## rhombohedral Co$_{2}$Ni$_{2}$Pt (R3m, No. 160)
EAM (force field) results
elastic constant C44: 56.55 GPa

## trigonal Ba$_{2}$O$_{3}$Sr (P$\bar{3}$m1, No. 164), pressure: 4 GPa
PW91 results
calculated smallest direct gap: 2.325 eV

## Heusler MnRh$_{2}$Sn (Fm$\bar{3}$m, No. 225)
PET-OMat-S (machine-learned potential) results
remark: without LO-TO splitting
top optical phonon: 198 cm-1

## Ru2Co2PtAl5 (P4mm), -2.4% uniaxial strain along [001]
MACE-MPA-0 (machine-learned potential) results
energy relative to the unstrained cell: 6.233 meV/atom
uniaxial stress, positive in tension: -6.666 GPa

## tetragonal HfO$_{6}$Sr$_{2}$Zr (I4/m, No. 87)
TPSS results
hole mass (harmonic mean over directions): 2.313 m_e

## tetragonal CaMoO$_{4}$Sr (I4mm, No. 107)
MACE-MPA-0 (machine-learned potential) results
volume: 14.2 Å³/atom

## tetragonal CrN (I4/mmm, No. 139), strained +2.25% in shear between [110] and [001]
PBEsol results
net moment: 0.00 μB/atom

## Se (C2/m)
PBE+D3(BJ) results
remark: doubtful: the k-mesh, or the interpolation on it, may be too coarse
density of states within about 0.2 eV of the Fermi level: 0.157 states/eV per atom
mean Fermi velocity: 5.738 10⁵ m/s

## monoclinic Cr$_{3}$GeNa$_{3}$O$_{8}$ (P2/m, No. 10)
PBEsol results
lattice constant a: 5.013 Å
lattice constant b: 5.893 Å
lattice constant c: 5.697 Å
density: 4.414 g/cm³
mean distance to the nearest neighbour: 2.028 Å
β of the conventional cell: 108.0 °

## trigonal AsGa$_{3}$PSb (P3m1, No. 156)
PBE results
lowest optical phonon at the zone centre (negative if imaginary): 43.01 cm⁻¹

## monoclinic Bi$_{2}$MgO$_{6}$Sn (Cm, No. 8), pressure: 7.5 GPa
PET-MAD-S 1.6 (machine-learned potential) results
volume: 12.9 Å³/atom

## orthorhombic BiLi$_{2}$O$_{4}$Sb (Pmma, No. 51)
SevenNet-l3i5 (machine-learned potential) results
volume: 13.8 Å³/atom